{"compound": "Sr4SbTe2Cl", "space_group": "I4/mmm", "method": "SevenNet-0 (machine-learned potential)", "G_VRH [GPa]": 14.81, "Young's modulus E in the Hill approximation [GPa]": 39.02, "c11 [GPa]": 75.04, "c12 [GPa]": 21.08, "c13 [GPa]": 20.22, "c33 [GPa]": 52.15}
{"compound": "Ti3NbCo4Si4", "space_group": "Pm", "method": "MACE-MPA-0 (machine-learned potential)", "G_VRH [GPa]": 54.38, "Young's modulus E in the Hill approximation [GPa]": 144.7, "highest Gamma-point phonon wavenumber of the calculated cell [cm⁻¹]": 326.9, "excess enthalpy over a mechanical mixture of R-3m NbCoSi and R-3m TiCoSi [meV/atom]": 11.29, "polycrystalline Poisson's ratio ν (Hill average)": 0.331, "polycrystalline longitudinal elastic wave velocity v_l [km s⁻¹]": 6.216}